Calculated properties

thermal ALD of Ti5Si3 on Si/Ti-terminated Ti5Si3(0001) from Ti(N(CH3)2)2Cl2, then SiCl4, then H2, doses: 10 Pa for 2 s then 100 Pa for 10 s then 100 Pa for 10 s, with 5 s purges | a mean-field microkinetic model on r²SCAN+rVV10//rev-vdW-DF2 (worse than guessing on published processes) (remark: this model missed its lab check; growth from the precursor alone may be false; the model has no sink for the precursor's carbon, so any that stays limits growth; some by-products' volatility is assumed; etching; that may be false, as this functional puts deposition too far uphill) | net areal density of Si atoms added per cycle at 300 °C: -0.17 atoms/nm² | net areal density of Ti atoms added per cycle at 300 °C: -0.28 atoms/nm²
titanium (Ti) [P63/mmc], Sc diffusion by exchange with a vacancy, replacing titanium, with a titanium-site vacancy as its partner | r2SCAN (remark: this method missed its lab check on differences between solutes; a structure wasn't relaxed in its final electronic state) | activation energy for diffusion including vacancy formation, thermal equilibrium vacancies: 2.72 eV | extrinsic diffusion activation energy (fixed vacancy concentration): 0.38 eV
scandium trialuminide (Al3Sc) [Pm-3m], random substitution of aluminum by antimony, Al-site fraction 4%, overall site fraction 2.9/100 | PBEsol | ρ: 3.31 g/cm³ | (V − V_perfect)/V_perfect at equal number of lattice sites (uncertainty ≥ 0.5 pp): 1.2 %
the reaction Ir(cod)(Cp)* → Ir(cyclo[CCHCHCHCH])(cod)* + H* on Ir(111) precovered with 5.6 CO per nm², 1.61 nm² cell, cod: 1,5-cyclooctadiene | optB88-vdW//rev-vdW-DF2 (remark: the same calculation in rev-vdW-DF2 missed its lab check on clean surfaces' barriers; the barrier may be too low, as DFT didn't follow the whole path; any barrier to entering the layer is left out) | transition-state energy relative to the gas-phase reactant: -1.30 eV
amorphous Al2O3 on amorphous InGaZn4O7, Al atom (bonded to 5 O at 1.75 to 2.08 Å; bonded to the added O; 2.1 Å into the amorphous Al2O3 from the interface) at interstitial O (charge -2; 0.3 Å into the amorphous Al2O3 from the interface) in a stack | PBEsol ΔSCF on HSE06 geometries (remark: atoms' shifts narrowly missed their lab check; one small model of the interface; includes a wider rearrangement of the stack; atoms move off their sites; the frozen core made Al's shifts 12% off in test molecules) | defect-induced shift in the Al 2p binding energy of the same atom: -1.35 eV | initial-state part of the defect-induced Al 2p BE shift (same atom, with vs. without the defect): -1.33 eV | screening part of the defect-induced Al 2p core-level shift (same atom, with vs. without the defect): -0.02 eV
Ni_Mo with an adjacent S vacancy in freestanding single-layer 2H-MoS2 | r²SCAN+rVV10 (remark: such values missed their lab check) | E(-1/-2) - E_VBM: 2.49 eV | E_CBM - E(-1/-2): -0.72 eV | (-1/-2) charge transition level relative to the vacuum level: -3.67 eV
4H-silicon carbide, Se_{C} defect, 4H polytype, charge +1, spin 1/2, on the hexagonal site of C, about Cs symmetry, nucleus: Si with 3 C at 1.84 Å and 1 Se at 2.35 Å, with the most spin | DD-PBE0 on HSE06 geometries | Voronoi atomic spin population ρ: 0.238 electrons
α-cristobalite SiO2(101) with 4.9 Si-H sites per nm², C atom (in C5H9O2; bonded to H, O and 2 C) of reacted acetylacetone (enol) (turned into C5H9O2 (with H from the slab, on Si)), adsorbed at an areal density of 0.61/nm² | HSE06 ΔSCF on r²SCAN+rVV10 geometries (remark: not checked against measurements; other products may be lower) | C 1s core-level shift relative to C bonded to O and 2 C in gas-phase Hacac (heavy-atom neighbors at 1.25, 1.43 and 1.50 Å): -1.03 eV